Computed values

Formula	Symmetry	System	Theory	Remark	Highest stable charge [e]	Lowest stable charge [e]
zinc-blende CdTe	F-43m	Bi on Te's site	HSE06	not checked against measurements	1	-1